Computed values

According to r²SCAN+rVV10, CO$_2$ on fluorinated alpha-Al$_2$O$_3$(0001) with 15.3 bridge-bonded F per nm² (non-dissociative adsorption, θ = 0.73 nm⁻²) has an E$_{def}$,surf of 0.00 eV, an adsorbate strain energy (distortion/interaction analysis) of 0.00 eV, an interaction term of the adsorption energy, with adsorbate and surface in their deformed geometries of -0.18 eV, a nonlocal correlation contribution to the adsorption energy (dispersion) of -0.11 eV, an adsorption ΔZPE of 0.01 eV and a harmonic wavenumber of the highest-frequency adsorbate mode of 2411 1/cm.